Simulation summary

Compound, Space group, Case, Theory, Result
gamma-magnesium orthogermanate, -, partner: Ag(111), r²SCAN+rVV10, work of adhesion to Ag(111) by r2SCAN+rVV10 0.73 J/m²
CaGeN₂, "I4̄2d, no. 122", partner: Ag(111), r²SCAN+rVV10, work of adhesion to Ag(111) by r2SCAN+rVV10 0.96 J/m²; wetting ratio with Ag(111) by r2SCAN+rVV10 0.41; energy of the interface with Ag(111) by r2SCAN+rVV10 1.88 J/m²
Al₂CO (aluminum monoxycarbide), "Pna2₁, no. 33", partner: Ag(111), r²SCAN+rVV10, work of adhesion to Ag(111) by r2SCAN+rVV10 1.52 J/m²; wetting ratio with Ag(111) by r2SCAN+rVV10 0.65; energy of the interface with Ag(111) by r2SCAN+rVV10 1.82 J/m²
Ge₂LiN₃, "Cmc2₁, no. 36", partner: Ag(111), r²SCAN+rVV10, work of adhesion to Ag(111) by r2SCAN+rVV10 1.24 J/m²; wetting ratio with Ag(111) by r2SCAN+rVV10 0.53; energy of the interface with Ag(111) by r2SCAN+rVV10 1.65 J/m²